Simulation summary

r²SCAN+rVV10 gives Pd2S (P4/mmm) (no spin) a density of 8.45 g/cm³, a cohesive energy of 4.10 eV/atom and a states at Fermi level of 0.59 per eV per atom.

r²SCAN+rVV10 predicts that CuMn4SbTe3 (Cm) has a density of 5.68 g/cm³, an energy above competing phases of 123 meV/atom and a cohesive energy of 3.45 eV/atom.

r²SCAN predicts that MnO3 (manganese oxide) (Pm-3m) has a density of 3.76 g/cm³, an energy above competing phases of 722 meV/atom, a cohesive energy of 3.71 eV/atom and a states at Fermi level of 1.28 per eV per atom.

r²SCAN predicts that ScBe3P3 (scandium beryllium phosphide) (P63/mmc) has a density of 2.62 g/cm³, a cohesive energy of 4.35 eV/atom and a states at Fermi level of 0.032 per eV per atom.

r²SCAN+rVV10 predicts that HfPS6Sb (P21) has a density of 3.65 g/cm³, an energy above competing phases of 32 meV/atom and a cohesive energy of 4.28 eV/atom.

r²SCAN gives Ag2AuF6 (P42/m) a density of 5.72 g/cm³ and a cohesive energy of 2.79 eV/atom.

r²SCAN+U predicts that Na2Mn(SeO4)2·2H2O (P21/c) has a density of 3.29 g/cm³ and an energy above competing phases of 1 meV/atom. As measured, Na2Mn(SeO4)2·2H2O (P21/c) has a density of 3.25 g/cm³ (pycnometry).

r²SCAN predicts that FeB (I41/amd) has a density of 6.78 g/cm³, an energy above competing phases of 8 meV/atom, a cohesive energy of 5.69 eV/atom and a states at Fermi level of 0.42 per eV per atom. Measurements on FeB (Pnma) find a density of 6.75 g/cm³.

r²SCAN+rVV10 predicts that HfSn3O5 (hafnium tin oxide) (P21/c) has a density of 7.45 g/cm³, an energy above competing phases of 44 meV/atom and a cohesive energy of 5.70 eV/atom.

r²SCAN predicts that GeNbO6Sc (P21/c) has a density of 5.26 g/cm³, an energy above competing phases of 45 meV/atom and a cohesive energy of 6.29 eV/atom.

r²SCAN+rVV10 predicts that NdPd3H4 (neodymium palladium hydride) (P-421m) has a density of 9.02 g/cm³, an energy above competing phases of 10 meV/atom and a states at Fermi level of 0.02 per eV per atom.

r²SCAN gives TaRh6Sb (tantalum rhodium antimonide) (Fm-3m) a density of 12.97 g/cm³, an energy above competing phases of 44 meV/atom, a cohesive energy of 5.81 eV/atom and a states at Fermi level of 0.47 per eV per atom.